DFT results

We ran LAK on r2SCAN geometries on bulk BP (F-43m) in which Ge substitutes for 3.12% of the P (N_Ge = 1.3×10²¹ cm⁻³) (periodic array of neutral dopants, at the undoped r2SCAN lattice, no spin-orbit coupling) (remark: not checked against measurements) and found that its ΔE of the lowest split CBM level (doped minus undoped) is 0.067 eV, its spectral weight (split conduction band edge, lowest level) is 89 %, its shift of the second-lowest split CBM level upon doping is 0.195 eV and its spectral weight of the second-lowest CBM-derived level is 9 %.

When GaAlAs2 in the P-4m2 structure with 12.5% Zn occupancy of the Ga sublattice (1.4×10²¹ cm⁻³) (ordered alloy, periodic array of neutral dopants, at the undoped r2SCAN lattice, no spin-orbit coupling) is calculated with HSE06 on r2SCAN geometries (remark: not checked against measurements), the ΔE of the lowest split CBM level (doped minus undoped) is 0.053 eV, the spectral weight (split conduction band edge, lowest level) is 50 %, the shift of the second-lowest split CBM level upon doping is 0.288 eV and the spectral weight of the second-lowest CBM-derived level is 46 %.

When GaP (F-43m) with S on 3.12% of the P sites (7.7×10²⁰ cm⁻³) (periodic array of neutral dopants, at the undoped r2SCAN lattice, no spin-orbit coupling) is calculated with HSE06 on r2SCAN geometries (remark: not checked against measurements), the ΔE of the lowest split CBM level (doped minus undoped) is -0.085 eV, the spectral weight (split conduction band edge, lowest level) is 82 %, the shift of the second-lowest split CBM level upon doping is 0.205 eV and the spectral weight of the second-lowest CBM-derived level is 13 %.

When bulk AlAs (F-43m) in which O substitutes for 6.25% of the As (N_O = 1.4×10²¹ cm⁻³) (periodic array of neutral dopants, at the undoped r2SCAN lattice, site symmetry 3m, no spin-orbit coupling) is calculated with TASK on r2SCAN geometries (remark: not checked against measurements), the minority-spin energy shift of the lowest split CBM component (doped minus undoped) is -0.446 eV, the spectral weight of the lowest level of the split conduction band edge (minority spin) is 15 %, the doping-induced energy shift of the second-lowest CBM sublevel, minority spin is 0.052 eV, the 2nd-lowest E_c sublevel spectral weight (minority spin) is 64 %, the minority-spin shift of the third-lowest conduction-band-edge sublevel upon doping is 0.614 eV and the spectral weight of level 3 (third-lowest in energy) of the split conduction band edge, minority spin is 16 %.

We ran r2SCAN on GaSb (F-43m) with B on 3.12% of the Ga sites (5.5×10²⁰ cm⁻³) (periodic array of neutral dopants, at the undoped r2SCAN+rVV10 lattice, no spin-orbit coupling) (remark: not checked against measurements) and found that its ΔE of the lowest split CBM level (doped minus undoped) is -0.147 eV, its spectral weight (split conduction band edge, lowest level) is 75 %, its shift of the second-lowest split CBM level upon doping is 0.151 eV and its spectral weight of the second-lowest CBM-derived level is 22 %.

When GaSb (F-43m) with C on 3.12% of the Ga sites (5.5×10²⁰ cm⁻³) (periodic array of neutral dopants, at the undoped r2SCAN+rVV10 lattice, no spin-orbit coupling) is calculated with LAK on r2SCAN geometries (remark: not checked against measurements; the conduction band edge is ill-defined), the doping-induced shift of the lowest sublevel of the split conduction band edge (majority spin) is -0.929 eV, the fraction of the majority-spin conduction-band-edge spectral weight in the lowest of its split levels is 27 %, the 2nd-lowest majority-spin CBM sublevel shift (doped minus undoped) is 0.077 eV and the spectral weight of the second-lowest level into which the conduction band edge splits, majority spin is 58 %.

We ran HSE06 on r2SCAN geometries on bulk AlP (F-43m) in which Ge substitutes for 6.25% of the P (N_Ge = 1.5×10²¹ cm⁻³) (periodic array of neutral dopants, at the undoped r2SCAN lattice, no spin-orbit coupling) (remark: not checked against measurements; its carriers are neither clearly free nor bound) and found that its ΔE of the lowest split CBM level (doped minus undoped) is 0.024 eV, its spectral weight (split conduction band edge, lowest level) is 33 %, its shift of the second-lowest split CBM level upon doping is 0.075 eV and its spectral weight of the second-lowest CBM-derived level is 66 %.

We ran LAK on r2SCAN geometries on AlAs:C (F-43m, N_C = 3.4×10²⁰ cm⁻³, 1.56% of As sites) (periodic array of neutral dopants, at the undoped r2SCAN lattice, no spin-orbit coupling) (remark: not checked against measurements) and found that its ΔE of the lowest split CBM level (doped minus undoped) is 0.005 eV, its spectral weight (split conduction band edge, lowest level) is 66 %, its shift of the second-lowest split CBM level upon doping is 0.053 eV and its spectral weight of the second-lowest CBM-derived level is 33 %.